## Ta5MoIr6 (Cm), intermediate pair
r2SCAN+SOC results
D(E) averaged from about 0.4 eV below to about 0.4 eV above EF: 0.689 states/eV per atom

## Au3Ag2In3 (C2/m), neutral Au-on-In antisite (next to 3 Ag, 5 Au and 2 In), 24-atom cell
HISS results
D(E) averaged from about 0.4 eV below to about 0.4 eV above EF: 0.265 states/eV per atom